Simulation summary

r2SCAN run on Li2RbAsCl6 (R-3) finished: average electron effective mass = 1.28 m0
LDA run on Ni3ZrGe2 (10-10) surface (P6_3/mmc), t_film = 3.4 Å finished: density of states within about 0.2 eV of the Fermi energy = 0.849 states/eV per atom
r2SCAN+SOC run on GaIr2Ca3 (R-3c), Ge-for-Ga substitution (Ge_Ga), site fraction 1/4 (remark: doubtful: it includes the strain energy of another functional's geometry) finished: substitutional energy = -0.4 eV
r2SCAN+rVV10 run on α′-Ag3In (Pm-3m), Rh substituting for Ag, 1 in 24 finished: substitutional energy = -0.2 eV
r2SCAN+SOC run on Au4HfMg3 (110) surface (P4/mmm), t_film = 9.1 Å (remark: doubtful) finished: density of states within about 0.2 eV of the Fermi energy = 0.501 states/eV per atom
HSE06 run on PtB (I4/mmm), (100) surface, 5.7 Å film (remark: doubtful: it includes the strain energy of another functional's geometry) finished: specific surface energy = 2.1 J/m²
HSE06 run on aragonite calcium carbonate (001) surface, t_film = 11.9 Å finished: calculated electronic band gap = 5.5 eV
HSE06 run on Ag5PO4Se (P4/nmm), Si-for-P substitution (Si_P), site fraction 1/4 finished: calculated max. energy gap near EF = 1.274 eV, calculated electronic gap between occupied and empty levels = 0.000 eV
HSE06 run on CuPd2Mg (I4/mmm) finished: density of states within about 0.4 eV of the Fermi energy = 0.178 states/eV per atom
BEEF-vdW run on TaPt4Se7Te3 (P3m1), P substituting for Se (site 5 of 7), 1 in 21 finished: density of states within about 0.4 eV of the Fermi energy = 0.359 states/eV per atom
r2SCAN run on ZnCoY2 (Fm-3m), Ni-for-Co substitution (Ni_Co), site fraction 1/8 finished: substitutional energy = -0.8 eV
WC run on HfTe4 (110) surface (P4/mcc), t_film = 18.4 Å finished: density of states within about 0.2 eV of the Fermi energy = 0.242 states/eV per atom
PBEsol run on Cd2Hg3Se2TeS2 (Pm) finished: formation energy = -0.3 eV per atom
PBEsol run on OsCrKO6 (11-20) surface (P312), t_film = 5.1 Å (remark: not the ground state) finished: magnetization M = 0.1 μB/atom
MS-PBEl run on V5MoFe2 (I4/mmm) finished: density of states within about 0.4 eV of the Fermi energy = 0.634 states/eV per atom
LDA run on TlLaSeTe (11-20) surface (R3m), t_film = 4.5 Å finished: electron affinity = 3.2 eV